Calculated properties

Crystal  Space group  Case  Method  Average distance from each atom to its closest neighbor [angstrom]  Film thickness t from the outermost nuclear positions [angstrom]  Minimum atomic pair distance r_min [angstrom]
Mg3S2Se  Immm  (100) surface, 7.4 Å film  DFT-HSE06  2.462  5.965  2.419
(101)-oriented Hf₄NbZn₅ surface  No. 123  13.0 Å thin film  DFT-r2SCAN  2.792  12.71  2.731